* amorphous Ga2O3, Ga atom (neighbours O at 1.86, 1.92, 1.95, 1.96 and 2.07 Å; nearest metal Ga at 2.87 Å; 4.39 Å from the defect) at interstitial H (charge 0; as a hydroxyl; nearest metals Ga at 2.1 Å, Ga at 2.4 Å, Ga at 2.6 Å, Ga at 2.9 Å and Ga at 3.4 Å): HSE06 on r2SCAN geometries (remark: a learned potential made the glass; this form is never the stable one in HSE06) net s spin on the atom (in its PAW sphere) 0.001 electrons, net p spin on the atom (in its PAW sphere) 0.001 electrons, net d spin on the atom (in its PAW sphere) 0.001 electrons